First-principles data

boron nitride in F-43m, cubic, H at an interstitial site paired with a vacant N site, charge +2, C3v symmetry, atom: the defect's H, with 1 B as neighbours / DFT-r2SCAN (remark: the H fills the vacancy) / largest wavenumber from the one-atom partial Hessian (rest of the lattice frozen) 1179 cm-1 / single-atom vibrational frequency along the axis of intermediate stiffness with all other atoms frozen 1020 cm-1 / Einstein wavenumber along the softest principal axis (all other atoms fixed) 1010 cm-1
calcium difluoride in Fm-3m, cubic, substitutional O on the F site paired with substitutional O on the F site, charge 0, D2h symmetry, atom: one of the defect's two O, with 1 O and 4 Ca as neighbours / DFT-r2SCAN / largest wavenumber from the one-atom partial Hessian (rest of the lattice frozen) 577 cm-1 / single-atom vibrational frequency along the axis of intermediate stiffness with all other atoms frozen 442 cm-1 / Einstein wavenumber along the softest principal axis (all other atoms fixed) 225 cm-1
diamond-cubic germanium in Fd-3m, cubic, Li at an interstitial site paired with substitutional Si, at the measured lattice, charge +1, C2v symmetry, atom: the defect's Li, with 9 Ge and 1 Si as neighbours / DFT-r2SCAN / largest wavenumber from the one-atom partial Hessian (rest of the lattice frozen) 358 cm-1 / single-atom vibrational frequency along the axis of intermediate stiffness with all other atoms frozen 350 cm-1 / Einstein wavenumber along the softest principal axis (all other atoms fixed) 349 cm-1
C-type yttrium(III) oxide, substitutional N on the O site paired with substitutional Ge on the Y site, charge +3, C1 symmetry, atom: the defect's N, with 1 O, 1 Ge and 1 Y as neighbours / DFT-r2SCAN / largest wavenumber from the one-atom partial Hessian (rest of the lattice frozen) 802 cm-1 / single-atom vibrational frequency along the axis of intermediate stiffness with all other atoms frozen 581 cm-1 / Einstein wavenumber along the softest principal axis (all other atoms fixed) 215 cm-1